Simulation summary

| Crystal | System | Functional | Remark | Result |
|---|---|---|---|---|
| parallel bilayer of GaS on H-MoTe2 in AbA AbbA stacking | sites labeled bottom to top, uppercase for anions and lowercase for cations, strained to the same lattice parameter | rev-vdW-DF2 | not checked against measurements | electrostatic potential jump from the vacuum below to the vacuum above 5.9 mV |
| electron-induced heterolytic cleavage SeOCl → SeCl⁺ + O⁻ in the gas phase | - | ωB97M-V//ωB97X-D3(BJ) | not checked against measurements | thermochemical threshold at 0 K 11.70 eV |
| gaseous MoCl3Br | name: bromotrichloromolybdenum | ωB97M-V//ωB97X-D3(BJ) | - | cation relaxation energy (E_relaxed − E_neutral geometry) -0.18 eV; anion energy change on optimisation from the neutral molecule's geometry -0.79 eV |
| Mo(110)-(2×1) with 0.5 ML of O in threefold hollow sites | Ta atom (bonded to 5 Cl, and to O of the surface) of intact adsorbed TaCl5, adsorbate coverage of 0.89 per nm² | PBEsol ΔSCF on r²SCAN+rVV10 geometries | not checked against measurements; at best metastable, as a reacted form is lower; less sure for a transition metal in a compound | ΔBE(Ta 4f7/2) vs. Ta bonded to 5 Cl in gas-phase TaCl₅, after adding the work function Φ of the adsorbate-free surface -3.17 eV |